Crystal & Symmetry & Case & Functional & Result \\
\hline
Ge$_{2}$Si & I$\bar{4}$m2 & (001) plane strained biaxially by -1% & MACE-MPA-0 (machine-learned potential) & E(ε) − E(0) 1.676 meV atom⁻¹; direction-averaged in-plane stress σ$_{ip}$ (positive for tension) -1.215 GPa \\
Zr$_{3}$SrBa$_{2}$O$_{9}$ & Amm2 & - & DFT (r2SCAN) & CBM effective mass 0.54 m₀ \\
WSnO$_{5}$ & C2 & - & DFT (PBEsol) & cell volume per atom 12 Å³/atom \\
NiPdGeSi & P4mm & - & PET-OMat-S (machine-learned potential) & lowest q = 0 optical phonon frequency ν$_{opt}$ (minus sign if imaginary) 128.5 cm^-1 \\